Calculated properties

Formula; Symmetry; Case; Theory; Remark; Result
orthorhombic Hf₂ZrMoSi₂; No. 42; -; PBEsol; -; bulk resistivity at room temperature 40.4 μΩ-cm
tetragonal Zr₄CoPd; No. 123; -; HSE06; -; atomic volume 19.5 Å³ per atom
VW2CN2; C2; at 10 GPa; r²SCAN; -; density of states N(E) averaged over approximately EF ± 0.2 eV 0.334 states/eV per atom
CaPtBr6; R-3; -; PBEsol; -; lowest zone-centre optic mode frequency (negative when imaginary) 59.56 cm⁻¹
triclinic NbS₂Br₂; No. 2; -; HSE06+D3(BJ); without LO-TO splitting; highest-frequency Γ mode without LO–TO splitting 620 cm⁻¹
rhombohedral La₂GaTe; No. 166; -; optB88-vdW; -; "density of states N(E) averaged over approximately EF ± 0.2 eV 0.688 states/eV per atom; average electron speed at the Fermi level 3.437 10⁵ m/s"
cubic LaCaAuAg; No. 216; -; HSE06; without LO-TO splitting; highest-frequency Γ mode without LO–TO splitting 170 cm⁻¹
trigonal In₃Al₃NP₅; No. 156; -; GFN1-xTB (tight binding); -; lowest zone-centre optic mode frequency (negative when imaginary) 29.73 cm⁻¹